InGa2Al2Sb5 in R3m, no. 160 was studied in DFT-PBEsol (remark: doubtful: the gap is so narrow that the bands may be crossed or inverted), where its calculated band gap equals 0.07 eV.

MnN in P63/mmc, no. 194 was studied in DFT (r2SCAN) (remark: not the ground state), where its net moment equals 1.32 μB/atom.

BiFe2SbO6 in Cm, no. 8 ((100) in-plane biaxial strain of -2%) was studied in SevenNet-0 (machine-learned potential), where its volume equals 13.7 Å³/atom.

Within DFT-PBE, LiTaO3 in Pnma, no. 62 is found to have an energy of formation of -2.62 eV/atom. When LiTaO3 (hexagonal, R3c) is measured, the formation enthalpy is -1419.2 kJ/mol (298 K).

Ta3VSe8 in P3m1, no. 156 was studied in DFT-PBEsol, where its net moment equals 0.08 μB/atom.

Within DFT-PBEsol, ZrMoN2 in P-6m2, no. 187 is found to have an elastic Debye temperature of 452.4 K.

Within LAK, TiIn in P4/mmm is found to have a density of states within about 0.2 eV of the Fermi level of 0.645 states/eV per atom and a mean Fermi velocity of 4.436 10⁵ m/s.

AuCu3-type ScGa3 was studied in DFT (r2SCAN) (remark: doubtful), where its lowest optical phonon at the zone centre (negative if imaginary) equals 110.2 cm⁻¹.